Simulation summary

We ran rev-vdW-DF2 on a bilayer of α-In2Se3-type In2Te3 (fourfold side down) on α-In2Se3-type In2Te3 (fourfold side up) midway between AcBbA BcCaB and AcBbA CaAbC stacking (sites lettered from the bottom, anions in capitals) (remark: not checked against measurements; a layer's own planes slip at some shifts, so it may keep its form only by symmetry; sensitive to the choice of valence shells) and found that its ΔE relative to AcBbA BcCaB stacking is 25.82 meV per unit cell and its d_int (distance between the layers' facing atomic planes) is 3.394 Å.